| compound | system | functional | N_α − N_β at R = 0.35 Å | N_α − N_β at R = 0.4 Å | N_α − N_β at R = 0.45 Å | N_α − N_β at R = 0.5 Å | N_α − N_β at R = 0.6 Å | N_α − N_β at R = 0.7 Å |
|---|---|---|---|---|---|---|---|---|
| an isolated pair of neutral Tc and I atoms | lowest electronic state found, spin-unrestricted | scalar-relativistic r2SCAN | 0.00 | 4 | 4 | 4 | 2 | 2 |